We ran GGA-PBEsol on the cesium scandium cadmium fluoride CsScCdF6 (space group #149) and found that its formation energy per atom is -3.13 eV per atom. We ran r2SCAN meta-GGA on SrMgAsH (space group #156) and found that its formation energy per atom is -0.95 eV per atom. We ran HSE06 hybrid DFT on the strontium lanthanum oxide SrLa2O4 (space group #227) (remark: doubtful: it includes the strain energy of another functional's geometry) and found that its formation energy per atom is -3.25 eV per atom. When SnGeTe4 (space group P-42c) is calculated with OFR2 (remark: doubtful: it includes the strain energy of another functional's geometry), the formation energy per atom is -0.04 eV per atom. We ran PET-OMAD-S (machine-learned potential) on the titanium zirconium carbide Ti2ZrC (space group #194) and found that its formation energy per atom is -0.51 eV per atom. We ran HSE06 hybrid DFT on the zirconium oxide ZrO2 (space group #137) (remark: doubtful: it includes the strain energy of another functional's geometry) and found that its formation energy per atom is -3.57 eV per atom. Measurements on ZrO2 (monoclinic, P21/c) find a formation enthalpy of -258.5 kcal/mol (298 K). When YZnPO (space group R-3m) is calculated with r2SCAN meta-GGA, the formation energy per atom is -2.10 eV per atom. We ran HSE06 hybrid DFT on the lanthanum nickel indium carbide La2NiInC (space group #123) and found that its formation energy per atom is -0.28 eV per atom.